[DFT (r2SCAN)] Ta in Im-3m (remark: doubtful: two programs disagree under PBEsol): refractive index n (λ = 589 nm) = 1.811, extinction coefficient at 589 nm = 2.126, extinction coefficient at 193 nm = 3.366; vs experiment: refractive index 2.05 (at 579 nm)
[MS-PBEl] Cd5Mg3Si4 in #215 (remark: doubtful): refractive index n (λ = 589 nm) = 5.410, refractive index n (λ = 193 nm) = 0.456
[DFT (r2SCAN)] AgCuHgSe2SiTe2 in #39 (remark: doubtful: two programs disagree under PBEsol): refractive index n (λ = 589 nm) = 3.193, extinction coefficient at 589 nm = 1.329
[MGGAC] InGa4Sb5 in Imm2 (remark: doubtful): refractive index n (λ = 589 nm) = 4.171, extinction coefficient at 589 nm = 0.296
[DFT (r2SCAN)] Ag2AuIn in Fm-3m (remark: doubtful): refractive index n (λ = 589 nm) = 1.618
[DFT (r2SCAN)] VMn2Ga in Fm-3m (remark: doubtful: two programs disagree under PBEsol): refractive index n (λ = 589 nm) = 3.459, extinction coefficient at 589 nm = 2.570, extinction coefficient at 193 nm = 2.030
[DFT (r2SCAN)] TaAg in Pm-3m (remark: doubtful: two programs disagree under PBEsol): refractive index n (λ = 589 nm) = 2.601, extinction coefficient at 193 nm = 2.253
[DFT (PBEsol)] As2GeSr2 in #14 (remark: doubtful): refractive index n (λ = 589 nm) = 3.843
[DFT (PBEsol)] AgGaS2 in #140 (remark: doubtful): refractive index n (λ = 589 nm) = 3.459, extinction coefficient at 589 nm = 0.138; vs experiment: AgGaS2 (chalcopyrite, I-42d): refractive index 2.32
[DFT (r2SCAN)] ScPtCuSn in F-43m (remark: doubtful): refractive index n (λ = 589 nm) = 2.554
[DFT (r2SCAN)] Rh6CoNiAl8 in I4/mmm (remark: doubtful): refractive index n (λ = 589 nm) = 2.767